Computed values

## Me-amd overlayer on the mixed Al/Rh-terminated (110) face of RhAl, 1.77 nm² cell, Me-amd: N,N'-dimethylacetamidinate
optB88-vdW//rev-vdW-DF2 results
remark: not checked against measurements; a forced packing, past saturation
average formation energy per adsorbate at a coverage of 4.5 nm⁻², relative to gas-phase CH4, NH3 and H2: 4.06 eV

## a free-standing (001) film of 6 cation layers cut from polar orthorhombic (Pca21) HfO2, polar axis c, with 2 H2O taken up on each face and 1 × (H⁺ taken off on the positive face and H⁺ added on the negative face) per 26 Å² cell
LDA on r²SCAN+rVV10 geometries results
remark: not checked against measurements; rough, as the bare film leaves this phase
E_ads(H2O) per cell vs. the bare slab (negative = favourable): -7.970 eV

## an O vacancy in amorphous InGaZnO4, 168-atom sample no. 6
HSE06 + transition-state theory with r²SCAN prefactors results
remark: a learned potential made the glass; not checked against measurements
log10 defect diffusivity (cm²/s), 100 °C, E_F at conduction band minimum, trapping at q = 0: -19.7
log10 defect diffusivity (cm²/s), 200 °C, E_F at conduction band minimum, trapping at q = 0: -15.8
log10 defect diffusivity (cm²/s), 300 °C, E_F at conduction band minimum, trapping at q = 0: -13.3
log10 defect diffusivity (cm²/s), 400 °C, E_F at conduction band minimum, trapping at q = 0: -11.6

## bare W(110) versus amorphous SiO2 with 4.1 OH per nm², initial uptake of HfI4 after the inhibitor aniline (100 Pa; a full layer wherever it stays), precursor at 10 Pa
transition-state theory on r²SCAN+rVV10 (no better than guessing on published processes) results
remark: this method missed its lab check on sticking probabilities; first steps on ideal surfaces, not a film's selectivity; one patch of a glass that a learned potential made; the reference surface relaxed to a lower form; the slab has a lower form; this approach missed its lab check on selectivity; uptake on W(110) may be too high
lg of the substrate-to-substrate uptake rate ratio, W(110) divided by SiO2, T = 150 °C: 0.0
lg of the substrate-to-substrate uptake rate ratio, W(110) divided by SiO2, T = 250 °C: 0.0
lg of the substrate-to-substrate uptake rate ratio, W(110) divided by SiO2, T = 350 °C: 0.0

## amorphous SiO2 with 4.1 OH/nm², reaction O-H* + SiH3(NMe2) → O-SiH3* + HNMe2 (first ligand exchange), 1.45 nm² supercell
transition-state theory on ωB97M-V//r²SCAN+rVV10 results
remark: r2SCAN+rVV10 missed its lab check on barriers; a lower path may exist; one patch of a glass that a learned potential made; the products lie above the transition state
log10 of the number of barrier crossings per second per free site from the gas at 1 Torr, 300 °C: 4.5
log10 of the number of barrier crossings per second per free site from the gas at 1 Torr, 400 °C: 3.8
log10 k (s⁻¹) for barrier crossing from the adsorbed state, 100 °C: 10.2
log10 k (s⁻¹) for barrier crossing from the adsorbed state, 200 °C: 10.5
log10 k (s⁻¹) for barrier crossing from the adsorbed state, 300 °C: 10.7
log10 k (s⁻¹) for barrier crossing from the adsorbed state, 400 °C: 10.8

## MoSi2 (molybdenum disilicide) [I4/mmm], Na dissolved, rich limits from the elemental reference phases or the onset of spontaneous vacancy formation, neglecting secondary compound phases
optB86b-vdW on r²SCAN geometries results
remark: the same calculation in r2SCAN missed its lab check; may not be converged with the cell's size; this route is in doubt
activation energy for Si-vacancy-mediated diffusion at equilibrium under Mo-rich conditions, referenced to the most stable site: 2.56 eV
equilibrium activation energy for diffusion by the Si vacancy mechanism, relative to its most stable site (Si-rich limit): 3.31 eV

## native copper oxide modeled as Cu2O(100) with 5.6 bridging OH nm⁻², reaction Ru(EtCp)2 → C14H17Ru* + H* (by C-H scission, and then H2O leaves to the gas; Ru(EtCp)2 = bis(ethylcyclopentadienyl)ruthenium) at a full inhibitor layer of acetylacetone (enol) (bound by Hacac + OH* → C5H7O2* + H2O; 2.8 per nm²), less one molecule per cell,, surface cell area 1.43 nm²
optB88-vdW//r²SCAN+rVV10 results
remark: not checked against measurements
E_TS relative to the separated reactants: 0.44 eV
activation barrier relative to the adsorbed state: 1.55 eV
increase in TS energy caused by the inhibitor, relative to the uninhibited surface, each at its best site: -0.05 eV
ΔE_rxn (separated reactants → adsorbed products): -0.49 eV
net reaction energy with reactants and products at infinite separation: -0.21 eV

## bare (110) face of molybdenum, MoCl5 adsorbed on a full inhibitor layer of 1,3-dimethylimidazol-2-ylidene (bound by IMe → C5H7N2* + ½ H2; 2.6 per nm²), less one molecule per cell,, lateral cell area 1.54 nm², under 10 Pa of gas
transition-state theory on optB88-vdW//r²SCAN+rVV10 results
remark: not checked against measurements; with estimated vibrations
base-10 logarithm of the equilibrium fractional coverage of the intact adsorbate at 400 °C, without reactions: 0.0

## shorted FeCAP made of (001)-oriented Pca21 Hf0.5Zr0.5O2 and W(110) electrodes, 8 cation planes thick, ordered alloy, bcc W strained to fit the film, abrupt single-domain model, polarization counted from cubic fluorite, with Nb in place of all the outermost cations and 1/2 O added for each outermost cation at its top interface, at the bottom electrode
PBEsol with a finer k-mesh on r²SCAN+rVV10 geometries results
remark: the same calculation in r2SCAN+rVV10 missed its lab check; includes any change in the interface's bonding
electron barrier change ΔΦ_n upon polarization switching (away from the electrode minus toward it): -0.32 eV

## one Mo atom on free-standing monolayer 1T-ZrS2 with one S vacancy in the upper face
HSE06+rVV10 on r²SCAN+rVV10 geometries results
remark: the same calculation in r2SCAN+rVV10 missed its lab check
E_sheet + E_free atom − E_sheet+atom at the most stable site: 4.15 eV
energy at the most stable site relative to an adatom on the pristine sheet: -0.64 eV

## aqueous-phase reaction of SiF3-OH with water that breaks the Si–O bond, associative reaction in pure water with 3 more waters included explicitly
ωB97M-V/C-PCM//B3LYP-D4 results
remark: this method missed its lab check
Gibbs free energy of association of the separated reactants into the reactant complex at 25 °C: 14.9 kJ mol⁻¹
Gibbs free energy change at 25 °C from the separated reactants to transition state 1 (Si-O bond-forming step): 16.8 kJ mol⁻¹
ΔG(INT1, adduct) at 25 °C relative to separated reactants: 14.3 kJ mol⁻¹
second-intermediate free energy referenced to the free reactants (adduct, 25 °C): 20.0 kJ mol⁻¹
TS3 free energy referenced to the free reactants (H transfer, 25 °C): 19.6 kJ mol⁻¹
Gibbs free energy of the third intermediate (adduct) relative to the separated reactants at 25 °C: 17.6 kJ mol⁻¹

## the gas-phase dissociative electron attachment e⁻ + SiMe(NH2)3 → Si(NH2)3 + CH3⁻
CCSD(T)//ωB97X-D3(BJ) results
remark: not checked against measurements
0 K thermochemical threshold energy: 3.98 eV

## aqueous-phase scission of the Si-O linkage by HF2⁻ in the Si(CH3)2(OH)-OSi(OH)3 cluster representing an organosilicate low-κ dielectric, direct mechanism with no adduct intermediate, 3 additional explicit waters, etchant concentration 1 mol/L
r²SCAN-D4/SMD//B3LYP-D4 results
remark: this method missed its lab check; the change with temperature is unreliable; a lower path may exist
common logarithm of the transition-state theory (TST) rate per bond per second in 1 molar etchant at 80 °C: 0.0

## MoO2(NH2)Cl2_ads + H_ads → MoO2(NH2)Cl_ads + HCl_ads on Mo2N(001) (β phase, Mo/N-terminated)
harmonic transition-state theory on RPBE//rev-vdW-DF2 results
remark: close to its periodic image, so may depend on the cell's size; only an estimate, as no saddle converged
log10 of the forward rate constant in s⁻¹ at 200 °C, per site at unit coverages: -4.9
log10 of the forward rate constant in s⁻¹ at 300 °C, per site at unit coverages: -1.5
log10 of the forward rate constant in s⁻¹ at 400 °C, per site at unit coverages: 0.9
log10(k_rev/s⁻¹) at 300 °C, per site at unit coverages: 5.5

## amorphous Al2O3 with 7.2 OH/nm², reaction Mo(MeCp)(CO)2(NO) → Mo(MeCp)(CO)(NO)* + CO (Mo(MeCp)(CO)2(NO) = dicarbonyl(methylcyclopentadienyl)(nitrosyl)molybdenum) at a full inhibitor layer of acetylacetone (enol) (bound by Hacac + OH* → C5H7O2* + H2O; 3.6 per nm²), less one molecule per cell,, surface cell area 1.11 nm²
r²SCAN+rVV10 results
remark: one patch of a glass that a learned potential made; the slab has a lower form
transition-state Bader charge of the reacting O atom: -1.33 e
transition-state Bader charge of the reacting Mo atom: 1.65 e
transition-state Bader charge of the reacting C atom: 1.06 e

## wurtzite AlN co-doped with Be (8.33% of cation sites) and Ge (8.33% of cation sites), cell and ions relaxed to zero stress, single Al40Be4Ge4N48 SQS cell
DFT (PBEsol) results
longitudinal bulk acoustic wave velocity along the c axis, open circuit: 10.32 km/s